{"compound": "rhombohedral Bi2MgSnO6", "space_group": "R3, #146", "method": "DFT-HSE06", "computed minimum direct energy gap [eV]": 4.48, "computed band gap with SOC [eV]": 3.80}